{"formula": "CdK6O4", "sg": "#186", "xc": "r2SCAN meta-GGA", "nearest neighbours (Cd–O) [Å]": 2.20, "nearest neighbours (K–O) [Å]": 2.68}
{"formula": "AgZr2C", "sg": "#63", "xc": "r2SCAN meta-GGA", "elastic constant (C44) [GPa]": 46.0, "elastic constant (C55) [GPa]": 77.7, "elastic constant (C66) [GPa]": 34.7}
{"formula": "Al3OsU2", "sg": "#194", "xc": "r2SCAN meta-GGA", "site moments (U) [μB]": 2.40, "site moments (Os) [μB]": -0.13}
{"formula": "WNi5Ir6", "sg": "Immm", "xc": "r2SCAN meta-GGA", "mean Bader charge (W) [e]": 1.30, "mean Bader charge (Ni) [e]": 0.26, "mean Bader charge (Ir) [e]": -0.43}
{"formula": "Mg4NiAg2", "sg": "R-3m", "xc": "r2SCAN meta-GGA", "states at the Fermi level [per eV per atom]": 0.38}
{"formula": "Cr2NaRb3Br9", "sg": "#164", "xc": "r²SCAN+U+rVV10", "mean electron mass [m_e]": 0.55}
{"formula": "Bi3TiNbO9", "sg": "P21", "xc": "r2SCAN meta-GGA", "quadrupole coupling size (Nb) [MHz]": 38.4, "highest NQR line (Nb) [MHz]": 6.32}
{"formula": "Nb2InBa3O9", "sg": "#164", "xc": "r2SCAN meta-GGA", "mean Bader charge (Ba) [e]": 1.58, "mean Bader charge (In) [e]": 1.98, "mean Bader charge (Nb) [e]": 2.66, "mean Bader charge (O) [e]": -1.34}
{"formula": "Ga2In3NiY3", "sg": "#189", "xc": "r2SCAN meta-GGA", "colour CIELAB (L*)": 76, "colour CIELAB (a*)": 6, "colour CIELAB (b*)": 1, "colour CIELAB (C*)": 6}
{"formula": "SnBi2Te4", "sg": "#166", "xc": "r²SCAN+rVV10", "electrons per atom (filled shells, Bi 6s)": 2.0, "band centre from the valence band top (filled shells, Bi 6s) [eV]": -11.00, "electrons per atom (filled shells, Bi 6p)": 2.6, "electrons per atom (filled shells, Sn 5s)": 1.9, "band centre from the valence band top (filled shells, Sn 5s) [eV]": -6.00, "electrons per atom (filled shells, Sn 5p)": 1.9}
{"formula": "V3PaO6", "sg": "#146", "xc": "r²SCAN+SOC", "spin magnetisation [T]": 0.20}
{"formula": "Sn3Ca5Sr2N2", "sg": "#65", "xc": "r2SCAN meta-GGA", "energy of formation [eV/atom]": -0.91}